Simulation summary

(111)-oriented MnAlSi surface [P4/nmm]
functional: DFT (r2SCAN)
remark: on (111), N next to Al and Si, H to Mn
r²SCAN co-adsorption energy of adjacent NH$_3$ fragments: -1.02 eV

La5NSe4 [C2/m], (10-1) surface
functional: DFT (r2SCAN)
remark: on (10−1), N next to La, H to N
r²SCAN co-adsorption energy of adjacent NH$_3$ fragments: -1.26 eV

(111)-oriented LiCa$_2$Ge$_3$ surface [Fmmm]
functional: DFT (r2SCAN)
remark: on (111), N next to Ca and Li, H to Ca, Ge and Li
r²SCAN co-adsorption energy of adjacent NH$_3$ fragments: -1.21 eV

Al₅Cu₃Ni₄MnTi [R3m], (11-20) slab
functional: DFT (r2SCAN)
remark: on (11−20), N next to Cu and Ti, H to Ni and Ti
r²SCAN co-adsorption energy of adjacent NH$_3$ fragments: -1.40 eV

(10$\bar{1}$10)-oriented Nd$_5$NSe$_4$ surface [R$\bar{3}$m]
functional: DFT (r2SCAN)
remark: on (1 0 −1 10), N next to Nd, H to N
r²SCAN co-adsorption energy of adjacent NH$_3$ fragments: -1.61 eV

(01$\bar{1}$2)-oriented TaMn$_7$Si$_8$ surface [R3]
functional: DFT (r2SCAN)
remark: on the Mn2Si side of (01−12), N next to Mn, H to Si
r²SCAN co-adsorption energy of adjacent NH$_3$ fragments: -0.43 eV

(111)-oriented CaB$_6$ surface [Pm$\bar{3}$m]
functional: DFT (r2SCAN)
remark: on (111), N next to B and Ca, H to B
r²SCAN co-adsorption energy of adjacent NH$_3$ fragments: -1.43 eV

(101)-oriented HfMnSi surface [Pnma]
functional: DFT (r2SCAN)
remark: on (101), next to Hf and Mn
r²SCAN co-adsorption energy of adjacent NH$_3$ fragments: -2.46 eV

(11$\bar{2}$0)-oriented Sr$_2$LaIn$_5$As$_6$ surface [P3m1]
functional: DFT (r2SCAN)
remark: on (11−20), N next to La and Sr, H to As
r²SCAN co-adsorption energy of adjacent NH$_3$ fragments: -1.05 eV

(001)-oriented La$_{18}$OTe$_{35}$ surface [Pm]
functional: DFT (r2SCAN)
remark: on the OTe8 side of (001), N next to La, H to O
r²SCAN co-adsorption energy of adjacent NH$_3$ fragments: -0.58 eV

(100)-oriented Sr$_2$Ca$_4$PbSiO$_2$ surface [I4/mmm]
functional: DFT (r2SCAN)
remark: on (100), N next to Ca and Sr, H to O
r²SCAN co-adsorption energy of adjacent NH$_3$ fragments: -0.67 eV

(10$\bar{1}$4)-oriented CaHfN$_2$ surface [R$\bar{3}$m]
functional: DFT (r2SCAN)
remark: on (10−14), N next to Ca, H to N
r²SCAN co-adsorption energy of adjacent NH$_3$ fragments: -0.92 eV

(100)-oriented perovskite GdTiO$_3$ surface
functional: DFT (r2SCAN)
remark: on (100), N next to Gd and Ti, H to O
r²SCAN co-adsorption energy of adjacent NH$_3$ fragments: -1.23 eV

manganosite (MnO), (100) slab
functional: DFT (r2SCAN)
remark: on (100), next to Mn
r²SCAN co-adsorption energy of adjacent NH$_3$ fragments: 0.90 eV

(201)-oriented Sc$_3$TaN$_4$ surface [Cmmm]
functional: DFT (r2SCAN)
remark: on (201), N next to Ta, H to N
r²SCAN co-adsorption energy of adjacent NH$_3$ fragments: -0.33 eV

(011)-oriented Sr$_2$Zn$_2$SnSi surface [Pmmn]
functional: DFT (r2SCAN)
remark: on (011), N next to Sr and Zn, H to Sn
r²SCAN co-adsorption energy of adjacent NH$_3$ fragments: -1.33 eV

Sc2CSe [R-3m], (10-14) surface
functional: DFT (r2SCAN)
remark: on (10−14), N next to Sc, H to C
r²SCAN co-adsorption energy of adjacent NH$_3$ fragments: -1.06 eV

(100)-oriented Mg$_3$Mn$_2$Te$_5$ surface [Imm2]
functional: DFT (r2SCAN)
remark: on (100), next to Mn
r²SCAN co-adsorption energy of adjacent NH$_3$ fragments: 1.51 eV

(130)-oriented Ti$_4$N$_5$H surface [I4]
functional: DFT (r2SCAN)
remark: on (130), N next to Ti, H to N
r²SCAN co-adsorption energy of adjacent NH$_3$ fragments: -1.10 eV

(101)-oriented ScNi$_{14}$Si surface [P4/mmm]
functional: DFT (r2SCAN)
remark: on the ScNi7 side of (101), next to Ni and Sc
r²SCAN co-adsorption energy of adjacent NH$_3$ fragments: -1.56 eV

(10$\bar{1}$10)-oriented Hf$_3$Ta$_2$C$_5$ surface [R$\bar{3}$m]
functional: DFT (r2SCAN)
remark: on (1 0 −1 10), N next to Hf, H to C
r²SCAN co-adsorption energy of adjacent NH$_3$ fragments: -0.52 eV

Ca2AgN [Cmcm], (001) surface
functional: DFT (r2SCAN)
remark: on (001), N next to Ca, H to N
r²SCAN co-adsorption energy of adjacent NH$_3$ fragments: -1.66 eV

(11$\bar{2}$1)-oriented Li$_3$La$_2$As$_3$ surface [P6$_3$/mcm]
functional: DFT (r2SCAN)
remark: on (11−21), N next to La and Li, H to As
r²SCAN co-adsorption energy of adjacent NH$_3$ fragments: -0.52 eV

(011)-oriented VNi$_{14}$Si surface [Pmmm]
functional: DFT (r2SCAN)
remark: on the VNi7 side of (011), N next to V, H to Ni
r²SCAN co-adsorption energy of adjacent NH$_3$ fragments: -1.29 eV

(001)-oriented ScTiCN surface [P4/mmm]
functional: DFT (r2SCAN)
remark: on the ScN side of (001), N next to Sc, H to N
r²SCAN co-adsorption energy of adjacent NH$_3$ fragments: 0.00 eV

(001)-oriented Ta$_5$C$_4$H surface [I4/m]
functional: DFT (r2SCAN)
remark: on (001), N next to Ta, H to C
r²SCAN co-adsorption energy of adjacent NH$_3$ fragments: 0.11 eV

HfTiBC [Cmcm], (010) surface
functional: DFT (r2SCAN)
remark: on the Ti side of (010), next to Ti
r²SCAN co-adsorption energy of adjacent NH$_3$ fragments: -2.58 eV

(110)-oriented full-Heusler Co$_2$TiSn surface
functional: DFT (r2SCAN)
remark: on (110), nearest to Co and Ti
r²SCAN co-adsorption energy of adjacent NH$_3$ fragments: -1.34 eV

TiSn3 [P42/mnm], (101) surface
functional: DFT (r2SCAN)
remark: on (101), next to Sn and Ti
r²SCAN co-adsorption energy of adjacent NH$_3$ fragments: -0.56 eV

ScTa3C4 [R-3m], (01-18) surface
functional: DFT (r2SCAN)
remark: on (01−18), N next to Sc, H to C
r²SCAN co-adsorption energy of adjacent NH$_3$ fragments: -0.18 eV

(10$\bar{1}$0)-oriented Sr$_3$Yb$_2$As$_3$ surface [P6$_3$/mcm]
functional: DFT (r2SCAN)
remark: on the Sr side of (10−10), next to Sr and Yb
r²SCAN co-adsorption energy of adjacent NH$_3$ fragments: -3.36 eV

(100)-oriented Sc$_2$CO surface [Fd$\bar{3}$m]
functional: DFT (r2SCAN)
remark: on (100), N next to Sc, H to C
r²SCAN co-adsorption energy of adjacent NH$_3$ fragments: -1.64 eV